Relaxed structures from a DFT study of B on Si's site at the Si core of the basal 90° Shockley partial in SiC (P63mc)

They can include metastable forms and reference structures, such as a clean host or a free molecule. Learned potentials proposed many of the starting structures, and made any amorphous part.

The defect in the dipole's cell (BC448Si447, net moment 1 μB), relaxed in r2SCAN:
896
Lattice="19.5304 -20.1947 -1.4829 17.7455 20.1947 1.5496 0 0 12.3107" pbc="T T T"
C 7.01 -2.981 -0.082
Si 5.332 -2.254 -0.098
C 19.107 -17.968 -0.009
Si 20.904 -17.344 -0.018
C 15.695 -15.421 0.01
C 20.986 -15.45 0.001
Si 17.467 -14.798 0.009
Si 22.778 -14.826 0.003
C 17.501 -12.906 0.023
C 22.816 -12.92 0.025
Si 15.737 -12.277 0.026
Si 21.043 -12.285 0.025
Si 26.39 -12.312 0.045
C 10.429 -10.42 0.029
C 15.736 -10.398 0.038
C 21.053 -10.389 0.039
C 26.4 -10.394 0.049
Si 13.963 -9.781 0.039
Si 19.273 -9.759 0.042
Si 24.62 -9.745 0.045
C 8.648 -7.956 0.006
Si 10.42 -7.36 0.039
C 31.813 -5.309 0.041
Si 6.934 -4.855 -0.031
Si 28.191 -4.58 0.047
C 33.744 -2.811 0.02
C 28.19 -2.628 0.036
Si 31.983 -2.142 0.019
C 13.941 -7.902 0.053
C 19.251 -7.862 0.055
C 24.617 -7.828 0.054
C 29.973 -7.822 0.053
Si 15.696 -7.26 0.059
Si 21.024 -7.229 0.056
Si 26.401 -7.174 0.055
C 10.412 -5.511 0.062
C 15.644 -5.376 0.078
C 20.97 -5.338 0.069
C 26.39 -5.254 0.061
Si 12.138 -4.821 0.082
Si 17.391 -4.728 0.077
Si 22.74 -4.69 0.069
C 12.083 -2.935 0.126
C 17.276 -2.836 0.094
C 22.626 -2.797 0.081
Si 15.48 -2.22 0.111
Si 20.798 -2.189 0.085
Si 26.294 -2.069 0.07
C 15.253 -0.334 0.137
C 20.587 -0.306 0.096
C 26.106 -0.181 0.092
Si 18.775 0.323 0.101
Si 24.155 0.388 0.085
Si 10.319 -2.409 0.154
Si 13.427 0.278 0.189
C 9.896 -0.575 0.451
C 8.308 -0.56 1.102
C 29.648 -0.13 1.347
Si 7.889 -2.393 1.443
C 2.928 -0.318 1.429
Si 4.757 0.293 1.375
C 4.938 2.184 1.438
Si 6.778 2.768 1.442
Si 18.248 -17.331 1.533
C 23.658 -15.47 1.538
C 18.33 -15.44 1.545
Si 20.112 -14.811 1.544
Si 7.767 -7.354 1.539
C 7.779 -5.497 1.523
C 4.435 -2.876 1.454
Si 2.711 -2.214 1.462
Si 29.227 -2.016 1.517
C 34.892 -0.29 1.543
Si 36.689 0.334 1.534
Si 31.452 0.399 1.51
C 31.604 2.284 1.55
Si 33.373 2.889 1.549
C 6.821 4.677 1.496
Si 10.43 10.442 1.544
C 15.799 12.312 1.536
C 21.1 12.282 1.536
Si 17.584 12.933 1.533
Si 22.872 12.885 1.537
Si 12.241 12.981 1.534
C 17.643 14.825 1.515
C 22.908 14.762 1.515
Si 14.101 15.488 1.518
Si 19.434 15.452 1.508
C 19.553 17.349 1.48
Si 17.81 17.996 1.488
Si 14.838 -14.774 1.552
C 14.86 -12.893 1.563
C 20.153 -12.912 1.561
C 25.489 -12.944 1.577
Si 13.093 -12.275 1.565
Si 18.384 -12.282 1.564
Si 23.714 -12.293 1.568
C 13.088 -10.409 1.575
C 18.389 -10.393 1.578
C 23.726 -10.387 1.581
Si 11.313 -9.811 1.571
Si 16.614 -9.765 1.58
Si 21.944 -9.752 1.581
Si 27.292 -9.744 1.591
C 11.302 -7.949 1.579
C 16.588 -7.876 1.595
C 21.93 -7.848 1.593
C 27.298 -7.816 1.593
Si 13.053 -7.3 1.593
Si 18.352 -7.243 1.597
Si 23.71 -7.205 1.594
Si 29.082 -7.168 1.592
C 13.018 -5.426 1.616
C 18.295 -5.355 1.612
C 23.672 -5.304 1.602
C 29.098 -5.237 1.586
Si 9.542 -4.92 1.602
Si 14.751 -4.753 1.621
Si 20.054 -4.714 1.61
Si 30.926 -4.651 1.579
Si 25.454 -4.633 1.599
C 14.65 -2.86 1.649
C 19.934 -2.822 1.621
C 25.375 -2.725 1.603
C 31.006 -2.747 1.561
Si 18.125 -2.203 1.631
Si 23.51 -2.155 1.611
Si 34.673 -2.183 1.555
C 17.92 -0.317 1.639
C 23.292 -0.274 1.615
Si 21.453 0.34 1.617
C 10.509 2.085 1.646
C 15.939 2.202 1.635
C 21.262 2.228 1.61
C 26.447 2.383 1.613
Si 12.303 2.77 1.641
Si 17.703 2.838 1.619
Si 23.001 2.872 1.606
Si 28.192 2.983 1.552
C 12.237 4.673 1.599
C 17.616 4.727 1.596
C 22.928 4.756 1.588
C 28.191 4.843 1.553
Si 8.627 5.289 1.56
Si 14.021 5.333 1.595
Si 19.381 5.365 1.59
Si 24.672 5.422 1.581
Si 29.95 5.445 1.565
C 8.637 7.221 1.554
C 13.992 7.241 1.574
C 19.34 7.258 1.574
C 24.646 7.293 1.573
C 29.956 7.315 1.574
Si 12.205 7.867 1.567
Si 17.559 7.88 1.572
Si 22.872 7.89 1.571
Si 28.182 7.916 1.573
C 12.207 9.781 1.551
C 17.551 9.772 1.555
C 22.858 9.763 1.56
Si 15.776 10.41 1.552
Si 21.09 10.395 1.554
Si 26.398 10.375 1.566
C 9.556 -3.089 1.665
Si 12.866 -2.261 1.674
Si 16.106 0.309 1.663
C 12.576 -0.378 1.755
Si 26.703 0.545 1.799
Si 10.704 0.185 1.889
Si 7.491 0.206 2.751
C 5.618 -0.36 2.884
Si 28.852 0.568 2.882
Si 6.934 -4.855 3.047
C 7.01 -2.981 2.995
Si 5.332 -2.254 2.98
Si 2.071 0.322 2.98
C 7.685 2.105 2.97
C 2.241 2.213 2.999
Si 4.056 2.827 2.986
Si 5.931 5.334 3.037
Si 22.069 15.421 3.046
C 16.897 17.363 3.034
C 19.101 -17.969 3.07
Si 20.9 -17.345 3.06
C 20.984 -15.451 3.079
C 15.691 -15.424 3.088
Si 17.464 -14.801 3.087
Si 22.777 -14.826 3.081
C 17.501 -12.907 3.101
C 22.815 -12.92 3.102
Si 15.738 -12.276 3.104
Si 21.042 -12.285 3.103
Si 26.39 -12.312 3.123
C 10.428 -10.423 3.106
C 15.736 -10.397 3.117
C 21.053 -10.39 3.117
C 26.4 -10.394 3.126
Si 13.963 -9.781 3.117
Si 19.273 -9.759 3.119
Si 24.62 -9.745 3.122
C 8.648 -7.956 3.084
C 13.941 -7.902 3.13
C 19.251 -7.862 3.133
C 24.617 -7.827 3.131
C 29.973 -7.822 3.133
Si 10.42 -7.36 3.117
Si 15.696 -7.26 3.136
Si 21.023 -7.229 3.134
Si 26.401 -7.172 3.131
C 10.412 -5.511 3.139
C 20.97 -5.337 3.145
C 31.811 -5.311 3.119
C 26.387 -5.247 3.135
Si 22.74 -4.69 3.142
Si 28.184 -4.563 3.114
C 22.627 -2.795 3.147
C 33.734 -2.808 3.097
C 28.179 -2.578 3.09
Si 31.966 -2.147 3.096
C 32.237 -0.26 3.064
Si 34.036 0.352 3.075
C 34.209 2.241 3.087
C 29.025 2.407 3.092
Si 9.545 2.693 3.138
Si 20.361 2.85 3.146
Si 25.578 2.964 3.144
Si 30.778 2.95 3.091
C 9.528 4.628 3.117
C 14.936 4.711 3.139
C 20.279 4.736 3.13
C 25.551 4.825 3.124
C 30.819 4.82 3.1
Si 11.321 5.298 3.129
Si 16.71 5.354 3.131
Si 22.034 5.379 3.124
Si 27.308 5.45 3.101
C 11.311 7.222 3.108
C 16.672 7.253 3.113
C 21.998 7.265 3.112
C 27.299 7.314 3.108
Si 9.531 7.868 3.094
Si 14.885 7.875 3.11
Si 20.221 7.882 3.11
Si 25.523 7.904 3.11
C 9.538 9.792 3.083
C 14.882 9.775 3.093
C 20.208 9.767 3.095
C 25.513 9.766 3.105
Si 13.105 10.42 3.088
Si 18.438 10.404 3.091
Si 23.739 10.382 3.097
C 13.126 12.333 3.076
C 18.457 12.3 3.075
C 23.74 12.256 3.08
Si 14.919 12.947 3.073
Si 20.234 12.918 3.072
C 14.975 14.843 3.06
C 20.288 14.807 3.051
Si 16.778 15.466 3.053
C 15.644 -5.376 3.156
Si 12.138 -4.821 3.159
Si 17.392 -4.728 3.154
C 12.083 -2.935 3.204
C 17.276 -2.835 3.17
Si 10.319 -2.409 3.232
Si 15.48 -2.219 3.188
Si 20.797 -2.187 3.154
Si 26.23 -2.07 3.162
C 15.254 -0.334 3.212
C 20.587 -0.303 3.152
Si 18.774 0.323 3.167
Si 24.057 0.368 3.197
C 13.245 2.171 3.191
C 18.608 2.215 3.157
C 23.872 2.258 3.152
Si 15.019 2.819 3.17
C 25.843 -0.222 3.267
Si 13.427 0.279 3.265
C 9.896 -0.575 3.529
C 8.308 -0.56 4.18
C 4.435 -2.876 4.532
Si 7.889 -2.393 4.521
Si 2.711 -2.214 4.54
C 2.929 -0.318 4.507
C 29.599 -0.184 4.494
Si 4.757 0.292 4.453
C 4.938 2.184 4.516
Si 6.778 2.768 4.52
Si 18.24 -17.333 4.611
C 23.657 -15.471 4.615
C 18.327 -15.441 4.623
Si 14.832 -14.778 4.629
Si 20.11 -14.812 4.621
C 14.858 -12.896 4.641
C 20.152 -12.913 4.638
Si 13.092 -12.276 4.643
Si 18.384 -12.282 4.642
Si 23.713 -12.294 4.646
Si 11.312 -9.813 4.649
Si 7.767 -7.354 4.617
C 7.779 -5.498 4.6
C 30.99 -2.753 4.639
Si 34.66 -2.183 4.634
Si 29.199 -2.041 4.616
C 34.86 -0.288 4.624
Si 36.673 0.335 4.614
Si 31.389 0.392 4.584
C 31.588 2.277 4.624
Si 33.36 2.883 4.626
Si 28.171 3.015 4.634
C 6.821 4.677 4.574
C 28.182 4.863 4.64
Si 8.627 5.289 4.638
Si 29.951 5.448 4.641
C 8.637 7.222 4.632
Si 12.205 7.867 4.645
Si 17.559 7.88 4.649
Si 22.871 7.891 4.649
C 12.207 9.781 4.629
C 17.551 9.772 4.633
C 22.857 9.763 4.637
Si 10.43 10.442 4.622
Si 15.776 10.41 4.63
Si 21.09 10.395 4.632
Si 26.398 10.375 4.644
C 15.799 12.312 4.615
C 21.1 12.282 4.614
Si 17.584 12.933 4.611
Si 22.872 12.885 4.614
Si 12.241 12.98 4.613
C 17.643 14.826 4.595
C 22.908 14.762 4.593
Si 14.098 15.489 4.596
Si 19.434 15.452 4.587
C 19.553 17.35 4.559
Si 17.809 17.997 4.568
C 18.004 19.893 4.555
C 25.489 -12.944 4.655
C 13.088 -10.409 4.653
C 18.389 -10.394 4.655
C 23.726 -10.388 4.658
Si 16.614 -9.765 4.658
Si 21.942 -9.754 4.658
Si 27.291 -9.743 4.668
C 11.301 -7.95 4.657
C 16.588 -7.875 4.673
C 21.928 -7.85 4.67
C 27.295 -7.814 4.67
Si 13.053 -7.301 4.671
Si 18.352 -7.242 4.674
Si 23.706 -7.208 4.671
Si 29.077 -7.163 4.668
C 13.019 -5.426 4.694
C 18.295 -5.354 4.689
C 23.663 -5.31 4.68
C 29.089 -5.226 4.661
Si 9.542 -4.92 4.679
Si 14.752 -4.753 4.699
Si 20.054 -4.713 4.686
Si 30.92 -4.653 4.656
Si 25.443 -4.646 4.679
C 9.557 -3.089 4.743
C 14.651 -2.86 4.726
C 19.935 -2.819 4.695
C 25.344 -2.752 4.688
Si 18.126 -2.201 4.706
Si 23.48 -2.157 4.693
C 17.92 -0.315 4.712
C 23.185 -0.281 4.705
Si 16.106 0.309 4.738
Si 21.401 0.338 4.7
C 10.51 2.085 4.724
C 15.938 2.202 4.712
C 21.246 2.23 4.689
C 26.432 2.384 4.685
Si 12.304 2.77 4.718
Si 17.701 2.837 4.695
Si 22.984 2.877 4.683
C 12.238 4.673 4.676
C 17.616 4.727 4.673
C 22.922 4.76 4.667
Si 14.021 5.333 4.673
Si 19.381 5.365 4.666
Si 24.667 5.426 4.66
C 13.992 7.241 4.652
C 19.34 7.258 4.651
C 24.646 7.296 4.652
C 29.956 7.317 4.651
Si 28.181 7.913 4.651
Si 12.867 -2.261 4.752
C 12.578 -0.378 4.833
Si 26.598 0.533 4.869
Si 10.705 0.185 4.966
Si 7.492 0.206 5.828
C 5.619 -0.361 5.962
Si 28.758 0.545 6.021
C 7.685 2.105 6.048
C 19.099 -17.969 6.146
Si 20.899 -17.346 6.137
Si 6.934 -4.855 6.125
C 7.011 -2.981 6.073
Si 5.332 -2.255 6.058
Si 2.068 0.321 6.056
C 2.239 2.213 6.076
Si 4.055 2.826 6.064
Si 5.931 5.334 6.114
Si 20.234 12.918 6.15
C 14.972 14.845 6.138
C 20.288 14.807 6.129
Si 22.069 15.421 6.123
Si 16.775 15.468 6.131
C 16.889 17.366 6.112
C 20.983 -15.451 6.156
C 15.687 -15.425 6.166
Si 17.462 -14.802 6.165
Si 22.776 -14.826 6.158
C 17.5 -12.908 6.178
C 22.815 -12.92 6.18
Si 15.737 -12.277 6.181
Si 21.042 -12.286 6.18
Si 26.39 -12.312 6.2
C 10.429 -10.424 6.186
C 15.736 -10.397 6.194
C 21.052 -10.391 6.194
C 26.399 -10.394 6.204
Si 13.963 -9.781 6.195
Si 19.272 -9.76 6.197
Si 24.619 -9.746 6.2
C 8.648 -7.956 6.162
C 13.941 -7.902 6.208
C 19.25 -7.863 6.211
C 24.615 -7.829 6.209
C 29.97 -7.817 6.21
Si 10.42 -7.36 6.195
Si 15.696 -7.259 6.214
Si 21.021 -7.23 6.211
Si 26.398 -7.175 6.21
C 10.412 -5.511 6.217
C 15.645 -5.375 6.233
C 20.966 -5.339 6.223
C 26.38 -5.256 6.215
C 31.806 -5.309 6.198
Si 12.139 -4.821 6.237
Si 17.393 -4.727 6.232
Si 22.735 -4.694 6.222
Si 28.172 -4.565 6.199
C 17.279 -2.833 6.248
C 22.613 -2.801 6.231
C 33.72 -2.803 6.176
C 28.153 -2.587 6.183
Si 20.787 -2.185 6.236
Si 26.197 -2.084 6.232
Si 31.944 -2.144 6.177
C 20.554 -0.303 6.239
C 32.175 -0.254 6.157
Si 18.759 0.323 6.25
Si 34 0.353 6.16
C 18.601 2.216 6.237
C 34.197 2.241 6.166
C 23.857 2.26 6.226
C 29.005 2.388 6.162
Si 9.545 2.693 6.215
Si 15.02 2.818 6.248
Si 20.352 2.852 6.226
Si 30.762 2.939 6.165
Si 25.565 2.965 6.214
C 9.528 4.628 6.194
C 14.936 4.711 6.217
C 20.275 4.738 6.209
C 25.547 4.825 6.203
C 30.812 4.813 6.178
Si 11.321 5.298 6.207
Si 16.711 5.354 6.209
Si 22.031 5.382 6.203
Si 27.305 5.455 6.187
C 11.311 7.223 6.186
C 16.672 7.253 6.191
C 21.997 7.267 6.19
C 27.297 7.317 6.19
Si 9.531 7.868 6.171
Si 14.885 7.875 6.188
Si 20.221 7.883 6.188
Si 25.522 7.907 6.19
C 9.537 9.792 6.161
C 14.882 9.775 6.171
C 20.208 9.767 6.173
C 25.512 9.768 6.183
Si 13.104 10.421 6.166
Si 18.438 10.404 6.169
Si 23.739 10.382 6.175
C 13.125 12.334 6.154
C 18.457 12.3 6.153
C 23.74 12.256 6.158
Si 14.918 12.948 6.151
C 12.083 -2.935 6.282
Si 10.32 -2.409 6.31
Si 15.482 -2.219 6.265
C 15.257 -0.333 6.291
C 25.726 -0.245 6.295
Si 13.428 0.279 6.343
Si 23.974 0.365 6.256
C 13.246 2.171 6.269
C 9.897 -0.575 6.606
C 8.309 -0.56 7.258
Si 4.758 0.292 7.529
C 4.436 -2.876 7.609
Si 7.89 -2.393 7.598
Si 2.711 -2.214 7.617
C 2.929 -0.318 7.582
C 4.938 2.184 7.593
Si 6.778 2.768 7.597
C 19.55 17.35 7.636
Si 17.805 17.997 7.645
C 17.998 19.893 7.63
Si 18.242 -17.333 7.687
C 23.658 -15.471 7.692
C 18.328 -15.441 7.7
Si 14.834 -14.777 7.708
Si 20.11 -14.812 7.699
C 14.858 -12.895 7.719
C 20.152 -12.913 7.716
C 25.489 -12.944 7.732
Si 13.092 -12.277 7.72
Si 18.384 -12.282 7.719
Si 23.713 -12.294 7.723
C 13.088 -10.41 7.73
C 18.389 -10.394 7.733
C 23.726 -10.388 7.736
Si 11.313 -9.812 7.726
Si 16.613 -9.766 7.736
Si 21.942 -9.754 7.736
Si 27.291 -9.743 7.746
C 11.302 -7.949 7.734
C 21.927 -7.851 7.748
C 27.295 -7.814 7.749
Si 7.767 -7.354 7.694
Si 13.053 -7.3 7.748
Si 23.705 -7.21 7.75
Si 29.076 -7.162 7.748
C 7.779 -5.498 7.678
C 29.084 -5.222 7.743
Si 30.913 -4.647 7.734
C 30.973 -2.742 7.721
Si 34.657 -2.182 7.71
Si 29.166 -2.036 7.726
C 34.854 -0.288 7.695
C 29.482 -0.166 7.7
Si 36.67 0.335 7.687
Si 31.334 0.402 7.697
C 31.574 2.279 7.707
Si 33.352 2.881 7.706
Si 28.175 2.992 7.719
C 6.821 4.677 7.651
C 22.92 4.762 7.745
C 28.18 4.847 7.723
Si 8.627 5.289 7.715
Si 19.38 5.365 7.746
Si 24.665 5.428 7.739
Si 29.948 5.441 7.721
C 8.637 7.221 7.709
C 13.992 7.241 7.729
C 19.34 7.258 7.729
C 24.645 7.296 7.73
C 29.955 7.312 7.73
Si 12.204 7.868 7.723
Si 17.559 7.88 7.727
Si 22.871 7.892 7.728
Si 28.181 7.911 7.731
C 12.206 9.782 7.707
C 17.55 9.772 7.711
C 22.857 9.764 7.715
Si 10.429 10.444 7.699
Si 15.776 10.41 7.707
Si 21.09 10.395 7.71
Si 26.398 10.374 7.722
C 15.799 12.313 7.692
C 21.1 12.282 7.692
Si 17.583 12.933 7.689
Si 22.872 12.884 7.692
Si 12.239 12.982 7.691
C 17.642 14.827 7.672
C 22.908 14.761 7.67
Si 14.092 15.492 7.674
Si 19.433 15.452 7.664
C 16.588 -7.876 7.751
Si 18.352 -7.242 7.752
C 13.019 -5.426 7.772
C 18.295 -5.354 7.768
C 23.661 -5.312 7.76
Si 9.542 -4.92 7.757
Si 14.752 -4.753 7.777
Si 20.054 -4.712 7.767
Si 25.44 -4.651 7.758
C 9.557 -3.089 7.82
C 14.652 -2.859 7.804
C 19.935 -2.819 7.78
C 25.335 -2.759 7.768
Si 12.868 -2.261 7.829
Si 18.126 -2.2 7.788
Si 23.47 -2.157 7.773
C 17.919 -0.315 7.8
C 23.151 -0.284 7.784
Si 16.106 0.309 7.821
Si 21.382 0.337 7.782
Si 26.492 0.514 7.802
C 10.51 2.085 7.801
C 15.938 2.202 7.792
C 21.24 2.23 7.768
C 26.431 2.367 7.751
Si 12.304 2.77 7.796
Si 17.701 2.838 7.776
Si 22.979 2.879 7.761
C 12.238 4.673 7.754
C 17.615 4.727 7.752
Si 14.021 5.333 7.751
C 12.578 -0.377 7.91
Si 10.705 0.185 8.044
Si 7.491 0.206 8.906
C 5.618 -0.36 9.039
Si 5.332 -2.255 9.135
Si 2.07 0.321 9.13
C 7.685 2.105 9.125
Si 4.055 2.826 9.14
C 19.104 -17.969 9.221
Si 20.902 -17.345 9.213
C 20.985 -15.45 9.233
C 15.693 -15.422 9.244
Si 17.465 -14.799 9.243
Si 22.777 -14.826 9.235
C 8.648 -7.956 9.239
Si 6.934 -4.855 9.202
C 7.01 -2.981 9.15
C 32.186 -0.255 9.232
Si 34.011 0.353 9.234
C 2.24 2.213 9.152
C 34.2 2.241 9.241
Si 5.931 5.334 9.192
Si 9.531 7.868 9.249
C 9.537 9.792 9.238
C 14.882 9.775 9.249
Si 13.104 10.421 9.244
Si 18.438 10.404 9.247
C 13.125 12.334 9.231
C 18.457 12.3 9.23
C 23.74 12.255 9.236
Si 14.918 12.949 9.228
Si 20.234 12.918 9.227
C 14.971 14.847 9.214
C 20.288 14.807 9.206
Si 22.07 15.421 9.201
Si 16.774 15.468 9.208
C 16.886 17.367 9.188
C 17.501 -12.907 9.256
C 22.816 -12.92 9.258
Si 15.736 -12.278 9.26
Si 21.043 -12.285 9.258
Si 26.39 -12.312 9.278
C 10.429 -10.422 9.262
C 15.736 -10.398 9.272
C 21.053 -10.39 9.272
C 26.4 -10.394 9.282
Si 13.963 -9.782 9.272
Si 19.273 -9.759 9.274
Si 24.62 -9.745 9.278
C 13.941 -7.903 9.286
C 19.251 -7.863 9.289
C 24.616 -7.828 9.287
C 29.972 -7.82 9.285
Si 10.42 -7.36 9.272
Si 15.696 -7.259 9.292
Si 21.023 -7.229 9.29
Si 26.4 -7.172 9.289
C 10.412 -5.511 9.294
C 15.644 -5.376 9.311
C 20.969 -5.337 9.303
C 31.807 -5.307 9.273
C 26.383 -5.249 9.295
Si 12.138 -4.82 9.314
Si 17.392 -4.727 9.311
Si 22.738 -4.691 9.304
Si 28.178 -4.56 9.289
C 17.277 -2.835 9.328
C 22.622 -2.797 9.32
C 33.723 -2.803 9.253
C 28.163 -2.569 9.289
Si 15.481 -2.219 9.344
Si 20.793 -2.185 9.321
Si 26.202 -2.081 9.3
Si 31.948 -2.145 9.253
C 20.574 -0.302 9.338
C 25.726 -0.249 9.303
Si 18.768 0.323 9.339
Si 23.984 0.364 9.31
C 13.246 2.171 9.347
C 18.605 2.215 9.318
C 23.862 2.259 9.296
C 29.016 2.401 9.26
Si 9.545 2.693 9.293
Si 15.02 2.819 9.327
Si 20.357 2.851 9.308
Si 30.769 2.945 9.253
Si 25.571 2.966 9.29
C 9.528 4.628 9.272
C 14.936 4.711 9.295
C 20.277 4.737 9.289
C 25.548 4.824 9.276
C 30.815 4.816 9.26
Si 11.321 5.298 9.284
Si 16.71 5.354 9.288
Si 22.032 5.38 9.283
Si 27.31 5.442 9.272
C 11.311 7.223 9.263
C 16.672 7.253 9.269
C 21.997 7.266 9.269
C 27.3 7.309 9.271
Si 14.885 7.875 9.265
Si 20.221 7.883 9.266
Si 25.524 7.903 9.269
C 20.208 9.767 9.251
C 25.513 9.765 9.261
Si 23.74 10.381 9.252
C 12.083 -2.935 9.359
Si 10.319 -2.409 9.387
C 15.255 -0.334 9.371
Si 13.428 0.279 9.422
Si 28.765 0.565 9.375
C 9.896 -0.575 9.684
C 8.308 -0.56 10.335
Si 4.757 0.293 10.607
C 4.436 -2.876 10.686
Si 7.889 -2.393 10.676
Si 2.711 -2.214 10.694
C 2.929 -0.318 10.659
Si 26.667 0.54 10.689
C 4.938 2.184 10.67
Si 6.778 2.768 10.674
C 6.821 4.677 10.729
C 17.643 14.826 10.748
C 22.908 14.762 10.748
Si 19.434 15.452 10.741
C 19.552 17.35 10.713
Si 17.807 17.997 10.72
C 18.003 19.892 10.7
Si 18.252 -17.33 10.765
C 23.658 -15.47 10.77
C 18.333 -15.439 10.778
Si 14.833 -14.784 10.786
Si 20.113 -14.81 10.777
C 14.855 -12.9 10.796
C 20.153 -12.911 10.794
C 25.489 -12.944 10.81
Si 13.091 -12.276 10.798
Si 18.385 -12.281 10.797
Si 23.714 -12.293 10.801
C 13.088 -10.409 10.808
C 18.389 -10.393 10.811
C 23.726 -10.387 10.813
Si 11.313 -9.811 10.804
Si 16.614 -9.765 10.813
Si 21.943 -9.753 10.814
Si 27.292 -9.744 10.823
C 11.302 -7.949 10.812
C 16.588 -7.875 10.828
C 21.929 -7.848 10.826
C 27.297 -7.815 10.826
Si 7.767 -7.354 10.772
Si 13.053 -7.3 10.826
Si 18.352 -7.242 10.83
Si 23.709 -7.206 10.828
Si 29.081 -7.167 10.823
C 7.779 -5.497 10.755
C 13.018 -5.426 10.849
C 18.295 -5.355 10.846
C 23.669 -5.306 10.838
C 29.095 -5.235 10.818
Si 9.542 -4.92 10.835
Si 20.054 -4.713 10.845
Si 25.45 -4.639 10.841
Si 30.922 -4.649 10.812
C 30.996 -2.745 10.802
Si 34.668 -2.183 10.784
Si 29.212 -2.013 10.843
C 34.88 -0.289 10.762
Si 36.683 0.334 10.759
Si 31.425 0.4 10.8
C 21.257 2.229 10.849
C 31.598 2.283 10.788
C 26.443 2.382 10.815
Si 22.996 2.875 10.839
Si 33.367 2.887 10.786
Si 28.191 2.979 10.811
C 12.237 4.673 10.832
C 17.616 4.727 10.83
C 22.926 4.758 10.824
C 28.189 4.839 10.817
Si 8.627 5.289 10.793
Si 14.021 5.333 10.828
Si 19.381 5.365 10.824
Si 24.671 5.422 10.819
Si 29.949 5.443 10.8
C 8.637 7.222 10.787
C 13.992 7.241 10.807
C 19.34 7.258 10.807
C 24.646 7.293 10.809
C 29.955 7.313 10.808
Si 12.204 7.867 10.8
Si 17.559 7.88 10.805
Si 22.872 7.89 10.806
Si 28.182 7.914 10.808
C 12.206 9.782 10.784
C 17.551 9.772 10.789
C 22.858 9.763 10.793
Si 10.429 10.443 10.776
Si 15.776 10.41 10.785
Si 21.09 10.395 10.787
Si 26.398 10.375 10.8
C 15.799 12.312 10.769
C 21.1 12.282 10.769
Si 17.584 12.933 10.765
Si 22.872 12.884 10.77
Si 12.239 12.982 10.767
Si 14.093 15.492 10.751
Si 14.751 -4.753 10.855
C 9.557 -3.089 10.898
C 14.651 -2.86 10.882
C 19.934 -2.821 10.858
C 25.364 -2.736 10.859
Si 12.867 -2.261 10.907
Si 18.125 -2.202 10.867
Si 23.499 -2.156 10.858
C 17.92 -0.317 10.88
C 23.248 -0.276 10.889
C 29.607 -0.126 10.93
Si 16.106 0.309 10.9
Si 21.432 0.339 10.876
C 10.51 2.085 10.879
C 15.939 2.202 10.87
Si 12.304 2.77 10.874
Si 17.702 2.838 10.855
C 12.577 -0.378 10.988
Si 10.704 0.185 11.122
Si 7.491 0.206 11.984
C 5.617 -0.36 12.117
Si 2.071 0.321 12.209
C 7.685 2.105 12.203
C 2.241 2.213 12.23
Si 4.056 2.827 12.218
C 32.289 -0.259 12.306
Si 34.062 0.35 12.311
B 29.281 0.632 12.304
C 29.021 2.232 12.331
C 34.216 2.242 12.32
Si 30.77 2.927 12.328
C 9.528 4.628 12.35
C 30.806 4.801 12.336
Si 5.931 5.334 12.269
Si 27.309 5.457 12.343
C 11.311 7.222 12.341
C 16.671 7.253 12.346
C 21.998 7.265 12.346
C 27.298 7.318 12.345
Si 9.531 7.868 12.326
Si 14.885 7.875 12.343
Si 20.221 7.882 12.343
Si 25.523 7.906 12.345
C 9.537 9.792 12.315
C 14.882 9.775 12.326
C 20.208 9.766 12.328
C 25.512 9.767 12.339
Si 13.104 10.421 12.321
Si 18.439 10.404 12.324
Si 23.739 10.382 12.33
C 13.125 12.334 12.308
C 18.457 12.3 12.307
C 23.74 12.256 12.313
Si 14.919 12.948 12.305
Si 20.234 12.918 12.304
C 14.974 14.844 12.29
C 20.288 14.807 12.284
Si 22.07 15.421 12.278
Si 16.777 15.467 12.284
C 16.894 17.365 12.264
C 13.245 2.171 12.425
C 18.61 2.215 12.394
C 23.891 2.261 12.377
Si 9.544 2.693 12.371
Si 15.019 2.819 12.404
Si 20.363 2.851 12.384
Si 25.597 2.952 12.37
C 14.936 4.711 12.372
C 20.279 4.737 12.365
C 25.558 4.818 12.356
Si 11.321 5.298 12.362
Si 16.71 5.354 12.365
Si 22.035 5.379 12.36
C 18.005 19.893 13.78
